Calculated properties

gaseous Fe(phen)2(CNS)2, from the crystal with space group Pbcn, 4 formula units per primitive cell
functional: r2SCAN on an unrelaxed geometry taken from a crystal
E(S = 1) − E(S = 2): 102 kJ mol⁻¹
E(S = 0) − E(S = 2): 114 kJ mol⁻¹